{"formula": "C8H6F3NO", "sg": "P-1, no. 2", "xc": "r2SCAN+D3(BJ)", "lattice constant a [Å]": 4.948, "unit-cell parameter b [Å]": 6.967, "density ρ [g cm⁻³]": 1.709, "⟨d_NN⟩ [Å]": 1.177, "d_min(F–first shell) [Å]": 1.344, "maximum distance from F to its first-shell neighbors [Å]": 1.355}
{"formula": "Nb4Ga3", "sg": "P6/mmm, no. 191", "xc": "r2SCAN", "V/N [Å^3/atom]": 16.4}
{"formula": "Mn3Ge", "sg": "Pm-3m, no. 221", "xc": "PBEsol+SOC", "magnetic moment per atom [Bohr magnetons per atom]": 1.25, "lab value": "Mn3Ge (D0_22, I4/mmm): saturation moment per atom = 0.23 μB (298 K, composition Mn3.4Ge)"}
{"formula": "Pb2ZnSn3S6", "sg": "C2/m, no. 12", "xc": "PBEsol", "average of the 6 shortest interatomic distances from the Zn site [Å]": 2.658}
{"formula": "FeMoB2", "sg": "Amm2, no. 38", "xc": "PBEsol", "V/N [Å^3/atom]": 9.1}
{"formula": "SnPtO4", "sg": "Cmmm, no. 65", "case": "(100) biaxial strain, ε = +0.75%", "xc": "HSEsol", "V/N [Å^3/atom]": 11.3}
{"formula": "Ta3ReS6Se2", "sg": "Imm2", "case": "+1.5% biaxial strain in the (010) plane", "xc": "mTASK", "density of states within about 0.4 eV of the Fermi energy [states/eV per atom]": 0.328}
{"formula": "CoNiSi4", "sg": "Pmmn", "case": "-1.5% biaxial strain in the (100) plane", "xc": "GFN1-xTB (tight binding)", "remark": "doubtful: it relaxed to a cell whose proportions differ from the given one's by over 8%", "E_strain [meV/atom]": 2.939, "direction-averaged in-plane stress σ_ip (positive for tension) [GPa]": -2.608}